Calculated properties

crystal  symmetry  case  theory  remark  top optical phonon [cm⁻¹]
orthorhombic TaNbIr  No. 69  -  SevenNet-l3i5 (machine-learned potential)  without LO-TO splitting  208
hexagonal Lu2AsTe  No. 194  -  HSE06  without LO-TO splitting  204
orthorhombic Si2GeSn  No. 25  (001) biaxial strain, ε = +3%  PBEsol  without LO-TO splitting  419
cubic Laves phase YCo2  -  -  PET-OMat-S (machine-learned potential)  without LO-TO splitting  238
TaCo2B4  Immm  -  PBEsol  without LO-TO splitting  823
trigonal Mg3Zn3Se2Te4  No. 156  -  MACE-MPA-0 (machine-learned potential)  without LO-TO splitting  290
rhombohedral CsRuO3  No. 166  -  SevenNet-l3i5 (machine-learned potential)  without LO-TO splitting  592
Cd8Ge  I4/mmm  -  PBEsol  without LO-TO splitting  112
tetragonal W5Nb  No. 123  -  PET-MAD-S 1.6 (machine-learned potential)  without LO-TO splitting  228
trigonal Hf2TaPtS8  No. 156  -  rVV10  without LO-TO splitting  333
tetragonal ZrPd4Au4  No. 139  -  EAM (force field)  without LO-TO splitting  179
Ti2Cr6C4AsP3  Cm  -  SevenNet-0 (machine-learned potential)  without LO-TO splitting  642
tetragonal Sc3O4At  No. 123  -  PET-MAD-S 1.6 (machine-learned potential)  without LO-TO splitting  592
tetragonal Ru4ZnGa5  No. 123  -  PET-MAD-S 1.6 (machine-learned potential)  without LO-TO splitting  244
tetragonal AuPbTeF  No. 129  -  PBEsol  without LO-TO splitting  213
orthorhombic Au9Li  No. 47  -  PET-MAD-S 1.6 (machine-learned potential)  without LO-TO splitting  294